First-principles data

crystal, space group, case, theory, remark, result
KTaO3, Pm-3m, "cubic perovskite structure, in tension along [111], other stresses relaxed", r²SCAN, "run without spin, though a magnetic state lies lower at the highest stress; past the first instability in r2SCAN", volume change (at 30% tensile strain) 15.7 %; volume change (at 32.5% tensile strain) 17.4 %; volume change (at 35% tensile strain) 19.2 %; volume change (at 37.5% tensile strain) 21.1 %; volume change (at 40% tensile strain) 23.0 %; volume change (at 42.5% tensile strain) 25.0 %
InAs, F-43m, "in shear on (111) along [-1-12], other stresses relaxed", r²SCAN, -, volume change (at 21% shear strain) -0.7 %; volume change (at 24.5% shear strain) -0.9 %; volume change (at 28% shear strain) -1.1 %; volume change (at 31.5% shear strain) -1.4 %; volume change (at 35% shear strain) -1.7 %; volume change (at 38.5% shear strain) -2.1 %
Co, P63/mmc, "in shear on (11-22) along [11-2-3], other stresses relaxed", GGA-PBEsol, -, volume change (at 1.4% shear strain) 0.0 %; volume change (at 3.5% shear strain) 0.1 %; volume change (at 7% shear strain) 0.3 %; volume change (at 8.8% shear strain) 0.5 %; volume change (at 10.5% shear strain) 0.7 %; volume change (at 11.2% shear strain) 0.8 %
SiO₂, "P4₁2₁2, #92", "α-cristobalite structure, in shear on (001) along [010], other stresses relaxed", r²SCAN, -, volume change (at 6.1% shear strain) -0.6 %; volume change (at 6.6% shear strain) 0.0 %
TiN, "Fm3̄m, #225", "ordered alloy with molybdenum at a site fraction x = 1/8 on the titanium sublattice, neutral Ti7MoN8 cell of symmetry Fm-3m, in tension along [100], other stresses relaxed", r²SCAN, -, volume change (at 15% tensile strain) 10.1 %; volume change (at 17.5% tensile strain) 11.7 %
W, "Im3̄m, #229", "ordered alloy with indium at a site fraction x = 1/16 on the tungsten sublattice, neutral W15In cell of symmetry Pm-3m, in tension along [100], other stresses relaxed", r²SCAN, -, volume change (at 1% tensile strain) 0.4 %; volume change (at 2.5% tensile strain) 1.0 %; volume change (at 5% tensile strain) 2.0 %; volume change (at 7.5% tensile strain) 2.8 %; volume change (at 10% tensile strain) 3.4 %; volume change (at 12.5% tensile strain) 3.9 %
Re, "P6₃/mmc, #194", "in tension along [0001], other stresses relaxed", r²SCAN, "in r2SCAN the structure is unstable, or nearly so, even before it's strained", volume change (at 15% tensile strain) 9.2 %; volume change (at 17.5% tensile strain) 10.9 %; volume change (at 20% tensile strain) 12.5 %; volume change (at 22.5% tensile strain) 14.1 %; volume change (at 25% tensile strain) 15.7 %
Fe, Im-3m, "in shear on (112) along [11-1], other stresses relaxed", GGA-PBEsol, past the first instability in PBEsol, volume change (at 24.5% shear strain) 3.1 %; volume change (at 28% shear strain) 3.7 %; volume change (at 31.5% shear strain) 4.3 %; volume change (at 35% shear strain) 4.8 %; volume change (at 38.5% shear strain) 4.9 %
TaAl₃, "I4/mmm, #139", "D022 structure, in shear on (001) along [110], other stresses relaxed", r²SCAN, past the first instability in r2SCAN, volume change (at 21% shear strain) 3.8 %; volume change (at 24.5% shear strain) 5.0 %; volume change (at 28% shear strain) 6.2 %; volume change (at 31.5% shear strain) 7.4 %; volume change (at 35% shear strain) 8.5 %
Si, "Fd3̄m, #227", "ordered alloy with tellurium at a site fraction x = 1/16 on the silicon sublattice, neutral Si15Te cell of symmetry R3m, in shear on (111) along [11-2], other stresses relaxed", r²SCAN, "the cell distorts with no load, and only one orientation of that was followed; a metastable form, as the cell has a lower one with no load", volume change (at 1.4% shear strain) 0.0 %; volume change (at 3.5% shear strain) 0.0 %; volume change (at 7% shear strain) -0.1 %; volume change (at 8.8% shear strain) -0.2 %; volume change (at 9.6% shear strain) -0.3 %; volume change (at 10.1% shear strain) -0.3 %
WC, "P6̄m2, #187", "WC-type structure, in uniaxial strain normal to (0001), lateral lattice held", r²SCAN, past the first instability in r2SCAN, volume change (at 15% tensile strain) 15.0 %; volume change (at 18% tensile strain) 18.0 %; volume change (at 21% tensile strain) 21.0 %; volume change (at 24% tensile strain) 24.0 %; volume change (at 27% tensile strain) 27.0 %; volume change (at 30% tensile strain) 30.0 %